Task: estimate the DFT-r2SCAN result for MgTiNbSn [No. 47].
Answer: D<sub>calc</sub> 6.19 g/cm³, cohesive energy of the solid 4.13 eV atom⁻¹ and electronic density of states at the Fermi level N(E<sub>F</sub>) 0.76 per eV per atom

Q: What does DFT-HSE06 give for Mg<sub>2</sub>AsN<sub>3</sub> [No. 9]?
A: The net magnetic moment μ is 0.00 μB per atom.

Q: What does r2SCAN+rVV10 give for Cs<sub>5</sub>V<sub>2</sub>Cl<sub>9</sub> [No. 22]?
A: The D<sub>calc</sub> is 3.52 g/cm³, the decomposition energy (negative if stable) is 65 meV atom⁻¹ and the cohesive energy of the solid is 3.72 eV atom⁻¹.

Q: What does r2SCAN+D4 give for Zn<sub>2</sub>Se<sub>2</sub>·5H<sub>2</sub>O [No. 5]?
A: The D<sub>calc</sub> is 2.85 g/cm³ and the decomposition energy (negative if stable) is 38 meV atom⁻¹.

Q: What does DFT-r2SCAN give for YbAuSi [No. 194]?
A: The K<sub>0</sub> is 83 GPa.

Task: estimate the DFT-r2SCAN result for cesium fluorosilicate [No. 225].
Answer: K<sub>0</sub> 20 GPa

Task: estimate the DFT-r2SCAN result for Cs<sub>3</sub>Cu<sub>2</sub>O<sub>3</sub> [No. 139].
Answer: net magnetic moment μ 0.12 μB per atom

Q: What does r2SCAN+U give for Na<sub>3</sub>MnO<sub>4</sub> [No. 31] (remark: the magnetic order is undecided)?
A: The maximum atomic magnetic moment μ<sub>max</sub> is 1.56 Bohr magnetons, the spontaneous magnetization is 0.20 T and the FM stabilisation energy against the most favourable competing order is 0.0 meV per magnetic atom.

Q: What does DFT-r2SCAN give for Ti<sub>3</sub>Te [No. 225]?
A: The D<sub>calc</sub> is 6.40 g/cm³, the decomposition energy (negative if stable) is 247 meV atom⁻¹ and the electronic density of states at the Fermi level N(E<sub>F</sub>) is 0.25 per eV per atom.

Q: What does DFT-PBE give for spinel manganese thiochromite?
A: The D<sub>calc</sub> is 3.77 g/cm³, the decomposition energy (negative if stable) is -17 meV atom⁻¹ and the cohesive energy of the solid is 4.20 eV atom⁻¹.

Task: estimate the r2SCAN+rVV10 result for ilmenite-type CuVO3 [R-3].
Answer: D<sub>calc</sub> 5.54 g/cm³, decomposition energy (negative if stable) -22 meV atom⁻¹ and cohesive energy of the solid 5.49 eV atom⁻¹

Q: What does r2SCAN+rVV10 give for Eu2TiO4 [I4/mmm]?
A: The net magnetic moment μ is 1.99 μB per atom.